Calculated properties

formula	symmetry	method	result
K3Na2TiF9	P-3m1, No. 164	r²SCAN	valence-band hole effective mass within the ab plane 4.8 m_0
SrInPaO5	C2/c, No. 15	r²SCAN	hole mass 7° off the bc-plane normal 0.74 m_0; hole effective mass along the b axis 1.8 m_0; m* of holes at 7° from the c-axis 8.6 m_0
Na2CdSnCl6	R3	r²SCAN+rVV10	valence-band hole effective mass within the ab plane 3.0 m_0; hole eff. mass (c direction) 1.6 m_0
ordered Mg0.5Cd0.5Po	R3m, No. 160	r²SCAN+rVV10	valence-band hole effective mass within the ab plane 0.48 m_0; hole eff. mass (c direction) 1.6 m_0
C11H12N4O8Zn2	P-1	r²SCAN+rVV10	effective mass of holes at 18° to the ab-plane normal 3.1 m_0; hole mass 16° off the a-axis 16 m_0; hole effective mass mh* at 4° from the b* axis 27 m_0
HfZrIr2Sb2	Pm	r²SCAN	hole effective mass along the b axis 0.52 m_0; m* of holes at 7° from the c-axis 0.56 m_0; hole mass 7° off the bc-plane normal 0.59 m_0
NbIBrCl2	Immm, No. 71	r²SCAN+rVV10	hole eff. mass (a direction) 2.9 m_0; hole eff. mass (c direction) 22 m_0
calcium arsenate fluoride (Ca5(AsO4)3F)	P-1, No. 2	r²SCAN	effective hole mass 20° away from the [110] direction 15 m_0; effective hole mass 7° away from the [1−1−1] direction 22 m_0; effective hole mass 16° away from the [1−11] direction 41 m_0
C12H12CdN4O5S	P-1, No. 2	r²SCAN+rVV10	effective mass of holes at 11° to the b-axis 6.9 m_0; hole mass 19° off the bc-plane normal 12 m_0
Li2RhCl6	P2_1/c, No. 14	r²SCAN	hole effective mass along the b axis 2.9 m_0; hole mass 2° off the a-axis 18 m_0
Zn2NI	Pnma, No. 62	r²SCAN	hole eff. mass (a direction) 0.64 m_0; hole eff. mass (c direction) 2.0 m_0; hole effective mass along the b axis 3.2 m_0
K2MnNp2Se6	C2/m, No. 12	r²SCAN+rVV10	hole eff. mass (a direction) 8.6 m_0; hole effective mass along the b axis 10 m_0
Na3Er3ZrS8	R-3m	r²SCAN	valence-band hole effective mass within the ab plane 0.62 m_0; hole eff. mass (c direction) 5.6 m_0
Li2PbMnBr6	R3, No. 146	r²SCAN+U+rVV10	valence-band hole effective mass within the ab plane 1.6 m_0; hole eff. mass (c direction) 4.3 m_0
K2BO3	P6_3/mmc, No. 194	r²SCAN	valence-band hole effective mass within the ab plane 6.6 m_0
Ca5PoSe4	I4/m	r²SCAN+rVV10	valence-band hole effective mass within the ab plane 0.66 m_0; hole eff. mass (c direction) 0.94 m_0